DFT results

r2SCAN+rVV10 run on a free-standing (100) film of 8 cation layers cut from tetragonal (P42/nmc) HfO2, indexed on a 3.6 × 3.6 × 5.2 Å cell, in-plane lattice relaxed, with areas as cut, bare (remark: not checked against measurements; the film left that phase as it relaxed, and what it became depends on the search) finished: lower principal in-plane strain from the bulk's lattice (positive if tensile) = -5.80 %, higher principal in-plane strain from the bulk's lattice (positive if tensile) = 4.17 %, energy gained by relaxing the in-plane lattice = 142.3 meV per cation
r2SCAN+rVV10 run on free-standing (111) slab of nonpolar orthorhombic (Pbcn) ZrO2 with 5 cation layers, lattice allowed to relax in the film plane, areas evaluated as cut, nothing adsorbed, axes of the 5.0 × 5.6 × 5.2 Å cell (remark: not checked against measurements; the Pbcn crystal isn't quite a minimum; the film left that phase as it relaxed, and what it became depends on the search) finished: lower principal in-plane strain from the bulk's lattice (positive if tensile) = -13.89 %, higher principal in-plane strain from the bulk's lattice (positive if tensile) = -5.51 %, energy gained by relaxing the in-plane lattice = 211.9 meV per cation